DFT results

MS0 gives CaMgIn2 (#225) an E_f of -0.37 eV/atom.

DFT-PBEsol gives HfInSe (P4/nmm) an E_f of -0.67 eV/atom.